Simulation summary

With PBEsol, we obtain for ordered Ba2AuS2Br0.5Cl0.5 (space group P2/m, monoclinic) an energy of formation of -1.59 eV/atom.
With LDA, we obtain for a (110)-oriented film of Sc-Ni-Al compound Sc2NiAl (about 9 Å thick) a calculated band gap of 0.00 eV.
Calculations on the Co-Cu compound CoCu8 (space group Immm, orthorhombic) with HSE06 yield a density of states within about 0.4 eV of the Fermi level of 0.247 states/eV per atom, a spin polarisation near the Fermi level of -5.82 % and a largest spin moment on one atom of 2.004 μB.
Calculations on the (100) face of cesium potassium sulfide CsKS (space group P4/nmm, tetragonal) (7.6 Å film) with HSEsol yield an ionization energy of 3.33 eV.
Calculations on indium on the silicon site in monoclinic Cu2S3Si (1 in 6) with PBEsol yield a substitution energy of 0.54 eV.
With PBEsol, we obtain for antimony on the tellurium site in GeSc2Te (space group R3m, rhombohedral) (1 in 7) a density of states within about 0.4 eV of the Fermi level of 0.425 states/eV per atom.
Calculations on phosphorus on the carbon site (next to 3 Hf and 3 Nb) in hafnium tantalum niobium carbide HfTaNb2C4 (space group R3m, rhombohedral) (1 in 16) with HSE06 yield a substitution energy of 1.25 eV.
Calculations on the (110) face of Y-Zn-Ga compound Y3Zn2Ga (space group P4/mmm, tetragonal) (7.5 Å film) with HSE06 yield a work function of 3.69 eV.
Calculations on V substituting for Mo (6-fold site) in WMo9Ge6 (space group C2) (1 in 18) with vdW-DF-cx (remark: doubtful: it includes the strain energy of another functional's geometry) yield a substitution energy of -0.77 eV.
Calculations on the (100) face of Mg-Ag-Cu compound MgAgCu2 (space group I4/mmm, tetragonal) (9.6 Å film) with PBEsol (remark: doubtful: the k-mesh, or the interpolation on it, may be too coarse) yield a work function of 4.01 eV.
With vdW-DF3-opt1, we obtain for Ag3SbO4 (space group P-43n) a volume of 15.1 Å³/atom.
With r2SCAN, we obtain for the thorium zirconium titanium oxide ThZrTiO6 (space group Cm, monoclinic) a mean electronic relative permittivity of 4.582 and a long-wavelength refractive index (mean over directions) of 2.140.
With HSE06, we obtain for Si substituting for P (site 1 of 4) in Ga5AlP4As2 (space group Pm) (1 in 8) (remark: doubtful: it includes the strain energy of another functional's geometry) a substitution energy of 2.20 eV.
With AM05, we obtain for Ir substituting for Co in Ti4Co (space group I4/m) (1 in 5) (remark: doubtful: it includes the strain energy of another functional's geometry) a substitution energy of -1.33 eV.
With PET-OMAD-S (machine-learned potential), we obtain for ordered Hf0.5Zr1.5Al (space group P-3m1, trigonal) a transverse speed of sound in a polycrystal of 2.713 km/s and an elastic Debye temperature of 332.7 K.
Calculations on the (010) face of Bi2IInS4 (space group C2/m, monoclinic) (7.9 Å film) with PBEsol yield a surface energy of 0.31 J/m2.
With PBEsol, we obtain for the Sc-Sn compound ScSn3 (space group P6_3/mmc, hexagonal) a volume of 23.9 Å³/atom.
With LDA, we obtain for bismuth on the antimony site in palladium copper antimonide Pd5Cu2Sb (space group Fmmm, orthorhombic) (1 in 4) a density of states within about 0.4 eV of the Fermi level of 0.534 states/eV per atom.
With r2SCAN, we obtain for lead on the magnesium site (13-fold site) in Mg-Hf-Pt compound Mg2Hf2Pt3 (space group R3m, rhombohedral) (1 in 8) a lattice constant a of 4.545 Å, a lattice constant c of 22.07 Å, a mean distance from the doped site to its 13 nearest neighbours of 3.060 Å and a change in volume per atom of 1.685 %.
With PBEsol, we obtain for neutral interstitial platinum in cooperite (PtS) (under +1.5% of biaxial strain in the (001) plane, 32-atom cell) a largest shift of a host atom of 1.215 Å.
With r2SCAN, we obtain for a (110)-oriented film of Ba-Sr-Zn compound Ba2SrZn (about 8 Å thick, with Rb for the outermost Ba) a density of states within about 0.2 eV of the Fermi level of 0.836 states/eV per atom.
With PBEsol, we obtain for Mg4CdBeS3Te3 (space group Cm) a volume of 25.7 Å³/atom.
With r2SCAN, we obtain for the (110) surface of BaPt2As (space group I-42d) (5.5 Å film) a calculated band gap of 0.00 eV.
Calculations on a neutral aluminum-on-gallium antisite defect (site 1 of 3) in Al4As5Ga3P2 (space group R3m, rhombohedral) (56-atom cell) with HSE06 yield a calculated widest gap near the Fermi level of 1.727 eV and a calculated gap between filled and empty levels of 1.727 eV.